First-principles data

m-HfO2(-111), clean surface, ligand transfer O* + PCl3 → O-PCl2* + Cl*, which hands Cl to a top Hf atom (originally bonded to 6 O), cell area 1.31 nm² | HSE06-D3(BJ)//r²SCAN+rVV10 (remark: not checked against measurements; the ligand ends on another atom) | reaction energy from the separated reactants to the product: -3.05 eV | reaction energy ΔE = E(product) − E(separated reactants), most favorable site found: -3.15 eV
Pt(111) (clean surface), reaction Ru(chd)(CO)3 → Ru(chd)(CO)2* + CO* (Ru(chd)(CO)3 = tricarbonyl(1,3-cyclohexadiene)ruthenium), supercell area of 1.07 nm² | r²SCAN+rVV10 (remark: not checked against measurements; its electronic state is in doubt) | reaction energy with the products still adsorbed and the surface annealed, referenced to the separated reactants: -4.30 eV
hydrogenated amorphous silicon nitride (a-SiN:H, 20 at.% H, Si44N62H26 supercell), reaction Si-N + H2 → Si-H + H-N of one molecule with one Si-N bond, representative scissile bond of 1.71 Å, attacked Si center 4-fold coordinated by N, departing N 3-fold by Si, angled 117° and 126° from that bond | PBE0-D3(BJ) on r²SCAN+rVV10 geometries (remark: the same calculation in r2SCAN+rVV10 missed its lab check on reaction energies; the glass is a bond-switching model; the attacked bond doesn't fully break) | ΔrE relative to the infinitely separated molecule and glass, negative if exoergic: 1.80 eV
elementary step *AlH(Me-amd) → *AlH + *Me-amd on Cu(111), Me-amd: N,N'-dimethylacetamidinate | r²SCAN+rVV10//rev-vdW-DF2 (remark: this method puts whole depositions too far uphill) | energy change of the surface reaction, each species adsorbed on its own: 1.11 eV